Simulation summary

Compound; Symmetry; Case; Theory; Remark; κe(600 K) from paramagnetic DMFT [W/mK]
Fe₃Co₅; No. 65; j: 0.3, double counting: fixed, bands: r2scan, kelvin: 600; r²SCAN+DMFT at 600 K with J = 0.3 eV and a fixed double counting; with mostly assumed scattering; 58.8
Cr3AlB4; Pmmm; -; r²SCAN+DMFT at 600 K with a fixed double counting; with mostly assumed scattering; 16.8
Fe₃Ni₅; No. 65; j: 0.3, double counting: fixed, bands: r2scan, kelvin: 600; r²SCAN+DMFT at 600 K with J = 0.3 eV and a fixed double counting; with mostly assumed scattering; 37.1
Co₂GaGe; No. 225; double counting: fixed, bands: r2scan, kelvin: 600; r²SCAN+DMFT at 600 K with a fixed double counting; with mostly assumed scattering; 34.8
ZrCoGe; No. 62; -; r²SCAN+DMFT at 600 K with a fixed double counting; with mostly assumed scattering; 11.5
Mo₅Mn; No. 123; double counting: fixed, bands: r2scan, kelvin: 600; r²SCAN+DMFT at 600 K with a fixed double counting; with mostly assumed scattering; 51.5
FeZn₇; No. 225; -; r²SCAN+DMFT at 600 K with a fixed double counting; with mostly assumed scattering; 24.7
TcCo₂Ga₄; No. 123; -; r²SCAN+DMFT at 600 K with a fixed double counting; with mostly assumed scattering; 32.3
Nd₂CoN₃; No. 71; double counting: fixed, bands: r2scan, kelvin: 600; r²SCAN+DMFT at 600 K with no U on the anions and a fixed double counting; with mostly assumed scattering; 10.6
Nd₂CoS; No. 63; -; r²SCAN+DMFT at 600 K with a fixed double counting; with mostly assumed scattering; 21.1
SrMnSb2; P4/nmm; -; r²SCAN+DMFT at 600 K with a fixed double counting; with mostly assumed scattering; 30.9
Mn3Co4Al; I4/mmm; j: 0.2, double counting: fixed, bands: r2scan, kelvin: 600; r²SCAN+DMFT at 600 K with J = 0.2 eV and a fixed double counting; with mostly assumed scattering; 23.8